First-principles data

Formula, Symmetry, Functional, Remark, Result
tetragonal Ta2NbAl5, "I4/mmm, #139", DFT (PBEsol), -, K_0 147 GPa
monoclinic C4O2Se4, "P2_1/c, #14", TASK, doubtful, hole effective mass (harmonic mean over directions) 4.311 m_e